First-principles data

strontium beryllium manganese fluoride (SrBe2MnF8) (C2/m) was studied in r2SCAN+U, where its Mn 3d electron count per atom (filled states) equals 5.1, its occupied Mn 3d band center relative to the valence band maximum equals -1.65 eV, its F 2p electron count per atom (filled states) equals 5.7 and its occupied F 2p band center relative to the valence band maximum equals -4.38 eV. cesium lithium tin iodide (Cs3Li2SnI9) (P-3m1) was studied in r2SCAN+rVV10, where its Cs 5p electron count per atom (filled states) equals 6.0, its occupied Cs 5p band center relative to the valence band maximum equals -7.57 eV, its Sn 5s electron count per atom (filled states) equals 1.3, its occupied Sn 5s band center relative to the valence band maximum equals -7.78 eV, its Sn 5p electron count per atom (filled states) equals 2.1 and its I 5p electron count per atom (filled states) equals 5.5. HoNiGa intermetallic (Pnma) was studied in r2SCAN, where its Ho 5d electron count per atom (filled states) equals 2.2, its E_F-referenced center of mass of the occupied Ho 5d partial DOS equals -2.49 eV, its Ni 3d electron count per atom (filled states) equals 8.8, its E_F-referenced center of mass of the occupied Ni 3d partial DOS equals -1.89 eV, its Ga 4s electron count per atom (filled states) equals 1.2 and its E_F-referenced center of mass of the occupied Ga 4s partial DOS equals -6.73 eV. Within r2SCAN, CuAsO3 (R-3) is found to have an O 2p electron count per atom (filled states) of 4.8 and an E_F-referenced center of mass of the occupied O 2p partial DOS of -5.75 eV. Within r2SCAN, La2Pd4Zn3In intermetallic (P-4m2) is found to have a La 5d electron count per atom (filled states) of 2.1, an E_F-referenced center of mass of the occupied La 5d partial DOS of -2.46 eV, a La 4f electron count per atom (filled states) of 0.2, an E_F-referenced center of mass of the occupied La 4f partial DOS of -1.90 eV, a Pd 4d electron count per atom (filled states) of 9.4 and an E_F-referenced center of mass of the occupied Pd 4d partial DOS of -3.25 eV. strontium calcium manganese sulfide (SrCaMnS3) (Pnma) was studied in r2SCAN, where its Mn 3d electron count per atom (filled states) equals 5.4, its occupied Mn 3d band center relative to the valence band maximum equals -2.38 eV, its S 3p electron count per atom (filled states) equals 5.3 and its occupied S 3p band center relative to the valence band maximum equals -2.42 eV. Bi3Te2Se (P-3m1) was studied in r2SCAN+rVV10, where its Bi 6s electron count per atom (filled states) equals 1.9, its E_F-referenced center of mass of the occupied Bi 6s partial DOS equals -11.09 eV, its Bi 6p electron count per atom (filled states) equals 2.7, its Te 5s electron count per atom (filled states) equals 1.9, its E_F-referenced center of mass of the occupied Te 5s partial DOS equals -11.43 eV and its Te 5p electron count per atom (filled states) equals 4.4. Na3Sr2EuBiSb2 (Amm2) was studied in r2SCAN+rVV10, where its Eu 5d electron count per atom (filled states) equals 1.4, its Eu 4f electron count per atom (filled states) equals 7.0, its occupied Eu 4f band center relative to the valence band maximum equals -0.14 eV, its Bi 6s electron count per atom (filled states) equals 1.7, its occupied Bi 6s band center relative to the valence band maximum equals -10.65 eV and its Bi 6p electron count per atom (filled states) equals 4.6. Within r2SCAN+rVV10, InGaHfCl6 (P312) is found to have a Hf 5d electron count per atom (filled states) of 2.4, a Cl 3p electron count per atom (filled states) of 5.4 and an occupied Cl 3p band center relative to the valence band maximum of -2.91 eV. Within r2SCAN+U, FeSb(P2O7)2 (Pna21) is found to have a Fe 3d electron count per atom (filled states) of 5.5, an occupied Fe 3d band center relative to the valence band maximum of -5.66 eV, a Sb 5s electron count per atom (filled states) of 0.7, an occupied Sb 5s band center relative to the valence band maximum of -10.47 eV, a Sb 5p electron count per atom (filled states) of 1.1 and an occupied Sb 5p band center relative to the valence band maximum of -7.08 eV. Within r2SCAN, RaPaO2N (P4/mmm) is found to have a Pa 6d electron count per atom (filled states) of 1.9, an occupied Pa 6d band center relative to the valence band maximum of -4.01 eV, a Pa 5f electron count per atom (filled states) of 1.7, an occupied Pa 5f band center relative to the valence band maximum of -2.44 eV, an O 2p electron count per atom (filled states) of 4.8 and an occupied O 2p band center relative to the valence band maximum of -3.70 eV. C9H13NO2S (P21) was studied in r2SCAN+rVV10, where its N 2p electron count per atom (filled states) equals 3.7, its occupied N 2p band center relative to the valence band maximum equals -5.33 eV, its S 3p electron count per atom (filled states) equals 1.4 and its occupied S 3p band center relative to the valence band maximum equals -7.53 eV. Within r2SCAN+rVV10, NaPr4N2I7 (Pna21) is found to have a Pr 5d electron count per atom (filled states) of 1.8, an occupied Pr 5d band center relative to the valence band maximum of -2.28 eV, a N 2p electron count per atom (filled states) of 4.0, an occupied N 2p band center relative to the valence band maximum of -1.23 eV, an I 5p electron count per atom (filled states) of 5.4 and an occupied I 5p band center relative to the valence band maximum of -1.74 eV. (C6H8N4)I2 (C2/m) was studied in r2SCAN+rVV10, where its I 5p electron count per atom (filled states) equals 5.7 and its occupied I 5p band center relative to the valence band maximum equals -0.43 eV. Within r2SCAN+U, barium nickel rhenium oxide (Ba2NiReO6) (Fm-3m) is found to have an O 2p electron count per atom (filled states) of 5.0 and an E_F-referenced center of mass of the occupied O 2p partial DOS of -4.56 eV. Y3PdCu2Al3 intermetallic (P-62m) was studied in r2SCAN, where its Al 3p electron count per atom (filled states) equals 2.4 and its E_F-referenced center of mass of the occupied Al 3p partial DOS equals -2.41 eV. Ca4Au3 intermetallic (R-3m) was studied in r2SCAN, where its Au 5d electron count per atom (filled states) equals 9.8 and its E_F-referenced center of mass of the occupied Au 5d partial DOS equals -4.85 eV. Ta5CrFe4 (P4/mmm) was studied in r2SCAN, where its Ta 5d electron count per atom (filled states) equals 4.0, its E_F-referenced center of mass of the occupied Ta 5d partial DOS equals -2.71 eV, its Cr 3d electron count per atom (filled states) equals 5.2, its E_F-referenced center of mass of the occupied Cr 3d partial DOS equals -1.68 eV, its Fe 3d electron count per atom (filled states) equals 6.9 and its E_F-referenced center of mass of the occupied Fe 3d partial DOS equals -2.14 eV. Ca3Al2(SO4)(OH)2F8·2H2O (C2/c) was studied in r2SCAN, where its Al 3p electron count per atom (filled states) equals 0.5, its occupied Al 3p band center relative to the valence band maximum equals -4.11 eV, its H 1s electron count per atom (filled states) equals 0.3, its occupied H 1s band center relative to the valence band maximum equals -6.31 eV, its S 3p electron count per atom (filled states) equals 1.2 and its occupied S 3p band center relative to the valence band maximum equals -5.61 eV. strontium nickel phosphide (SrNiP) (P63/mmc) was studied in r2SCAN, where its Ni 3d electron count per atom (filled states) equals 9.0, its E_F-referenced center of mass of the occupied Ni 3d partial DOS equals -1.60 eV, its P 3p electron count per atom (filled states) equals 4.4 and its E_F-referenced center of mass of the occupied P 3p partial DOS equals -3.11 eV. Within r2SCAN+rVV10, C12H16Cl6N2O3 (P2/c) is found to have a N 2p electron count per atom (filled states) of 3.9, an occupied N 2p band center relative to the valence band maximum of -7.32 eV, a Cl 3p electron count per atom (filled states) of 5.2 and an occupied Cl 3p band center relative to the valence band maximum of -2.10 eV. Au7Zn2Al (C2/c) was studied in r2SCAN, where its Au 5d electron count per atom (filled states) equals 9.7, its E_F-referenced center of mass of the occupied Au 5d partial DOS equals -4.92 eV, its Zn 3d electron count per atom (filled states) equals 10, its E_F-referenced center of mass of the occupied Zn 3d partial DOS equals -7.84 eV, its Al 3p electron count per atom (filled states) equals 2.7 and its E_F-referenced center of mass of the occupied Al 3p partial DOS equals -4.45 eV. Within r2SCAN, YIr3B2 (P6/mmm) is found to have an Y 4d electron count per atom (filled states) of 2.0, an E_F-referenced center of mass of the occupied Y 4d partial DOS of -3.26 eV, an Ir 5d electron count per atom (filled states) of 7.8, an E_F-referenced center of mass of the occupied Ir 5d partial DOS of -3.73 eV, a B 2p electron count per atom (filled states) of 2.5 and an E_F-referenced center of mass of the occupied B 2p partial DOS of -5.08 eV. barium cobalt niobium oxide (Ba2CoNbO6) (I4/mmm) was studied in r2SCAN+U, where its O 2p electron count per atom (filled states) equals 5.1 and its occupied O 2p band center relative to the valence band maximum equals -1.95 eV. PbVF6 (P-1) was studied in r2SCAN+U, where its F 2p electron count per atom (filled states) equals 5.5 and its occupied F 2p band center relative to the valence band maximum equals -4.24 eV. IrHCl6 (C2/m) was studied in r2SCAN+rVV10, where its Ir 5d electron count per atom (filled states) equals 6.9, its E_F-referenced center of mass of the occupied Ir 5d partial DOS equals -3.89 eV, its H 1s electron count per atom (filled states) equals 0.5, its E_F-referenced center of mass of the occupied H 1s partial DOS equals -6.60 eV, its Cl 3p electron count per atom (filled states) equals 5.2 and its E_F-referenced center of mass of the occupied Cl 3p partial DOS equals -2.61 eV. Within r2SCAN, CePd2Ga3 (P6/mmm) is found to have a Ce 5d electron count per atom (filled states) of 2.1, an E_F-referenced center of mass of the occupied Ce 5d partial DOS of -2.41 eV, a Ce 4f electron count per atom (filled states) of 1.1, an E_F-referenced center of mass of the occupied Ce 4f partial DOS of -0.39 eV, a Pd 4d electron count per atom (filled states) of 9.2 and an E_F-referenced center of mass of the occupied Pd 4d partial DOS of -3.50 eV. Within r2SCAN+rVV10, copper rhodium chloride (CuRhCl4) (P-1) is found to have a Cu 3d electron count per atom (filled states) of 9.7, an occupied Cu 3d band center relative to the valence band maximum of -0.99 eV, a Rh 4d electron count per atom (filled states) of 7.7, an occupied Rh 4d band center relative to the valence band maximum of -2.81 eV, a Cl 3p electron count per atom (filled states) of 5.4 and an occupied Cl 3p band center relative to the valence band maximum of -4.03 eV. Within r2SCAN, barium iron selenide (BaFe2Se4) (I4/m) is found to have a Ba 5p electron count per atom (filled states) of 6.0, an occupied Ba 5p band center relative to the valence band maximum of -13.35 eV, a Fe 3d electron count per atom (filled states) of 6.3, an occupied Fe 3d band center relative to the valence band maximum of -3.52 eV, a Se 4p electron count per atom (filled states) of 4.8 and an occupied Se 4p band center relative to the valence band maximum of -2.47 eV. thallium lead mercury oxide (Tl2PbHgO2) (P21/m) was studied in r2SCAN+rVV10, where its Tl 6s electron count per atom (filled states) equals 1.6, its occupied Tl 6s band center relative to the valence band maximum equals -4.63 eV, its Tl 6p electron count per atom (filled states) equals 1.1, its occupied Tl 6p band center relative to the valence band maximum equals -3.32 eV, its Pb 6s electron count per atom (filled states) equals 1.7 and its occupied Pb 6s band center relative to the valence band maximum equals -6.45 eV. scandium hafnium phosphide (ScHf3P4) (P2/c) was studied in r2SCAN, where its Sc 3d electron count per atom (filled states) equals 1.9, its E_F-referenced center of mass of the occupied Sc 3d partial DOS equals -3.49 eV, its Hf 5d electron count per atom (filled states) equals 3.1, its P 3p electron count per atom (filled states) equals 3.9 and its E_F-referenced center of mass of the occupied P 3p partial DOS equals -4.27 eV. Within r2SCAN, Mg2NiIn3 intermetallic (Cmcm) is found to have a Ni 3d electron count per atom (filled states) of 9.0, an E_F-referenced center of mass of the occupied Ni 3d partial DOS of -1.79 eV, an In 5s electron count per atom (filled states) of 1.3, an E_F-referenced center of mass of the occupied In 5s partial DOS of -5.34 eV, an In 5p electron count per atom (filled states) of 2.4 and an E_F-referenced center of mass of the occupied In 5p partial DOS of -2.88 eV.